Computed values

GaN, scandium-for-gallium substitution complexed with a native nitrogen interstitial, charge 0, spin 1/2, about C1 symmetry, nucleus: Ga with 4 N at 1.93 to 1.96 Å, 4.48 Å from the atom with the most spin by DD-PBE0 on HSE06 geometries (remark: the isotropic part lacks core polarization) -> isotropic hf interaction constant a of ⁶⁹Ga 9.91 MHz, ⁶⁹Ga anisotropic hyperfine parameter b (A∥ = a + 2b) 1.60 MHz